First-principles data

formula, space group, theory, result
Co3CuHf2, "P6_3/mmc, no. 194", DFT-r2SCAN, net magnetic moment 0.53 μB per atom
Be4CdS2Se3, "I-4m2, no. 119", DFT-r2SCAN, elastic constant C33 133.8 GPa; elastic constant C44 46.11 GPa; Poisson's ratio (Hill average) 0.271; longitudinal speed of sound in a polycrystal 5.736 km/s; transverse speed of sound in a polycrystal 3.214 km/s; elastic Debye temperature 406.2 K